First-principles data

Q: What does MACE-MPA-0 (machine-learned potential) give for Li<sub>2</sub>GaAlO<sub>4</sub>(010) (C2/m) (5.8 Å thick film)?
A: The specific surface energy is 1.54 J/m².

Task: estimate the PBE result for 2H-copper indium oxide(11-20) (P6<sub>3</sub>/mmc) (8.4 Å thick film).
Answer: specific surface energy 0.81 J/m²

Q: What does PBEsol give for PbSnSeTe(11-20) (R3m) (4.4 Å thick film)?
A: The specific surface energy is 0.26 J/m².

Q: What does PET-OMat-S+D3(BJ) (machine-learned potential) give for the (110) surface of GaSb (gallium antimonide) (4.4 Å thick film)?
A: The specific surface energy is 0.58 J/m².

Q: What does revPBE give for the (110) surface of CaYAsS (P4/mmm) (5.7 Å film) (remark: doubtful: it includes the strain energy of another functional's geometry)?
A: The specific surface energy is 0.45 J/m².

Task: estimate the PBEsol result for the (100) surface of SrPdCdGa2 (P4/nmm) (8.8 Å film).
Answer: specific surface energy 0.98 J/m²

Task: estimate the rev-vdW-DF2 result for hcp yttrium(11-20) (P6<sub>3</sub>/mmc) (7.2 Å thick film) (remark: doubtful: it includes the strain energy of another functional's geometry).
Answer: specific surface energy 1.13 J/m²

Q: What does PBEsol give for NbMoCr<sub>2</sub>N<sub>2</sub>(110) (P4mm) (8.5 Å thick film) (remark: doubtful: it includes the strain energy of another functional's geometry)?
A: The specific surface energy is 2.08 J/m².